[DFT (r2SCAN)] InCa2N (space group Cmcm), XPS In 3d signal, reference: indium, in space group 139: electron binding energy with the Fermi level taken as zero = 443.39 eV, core-level shift = -0.51 eV, initial-state term of the binding energy shift ΔEB = -0.39 eV, final-state contribution to the core-level shift = -0.13 eV
[DFT (r2SCAN)] rock-salt HfC (space group Fm-3m), XPS Hf 4f signal, reference: hafnium, in space group 194: electron binding energy with the Fermi level taken as zero = 14.00 eV, core-level shift = -0.20 eV, initial-state term of the binding energy shift ΔEB = -0.98 eV, final-state contribution to the core-level shift = 0.78 eV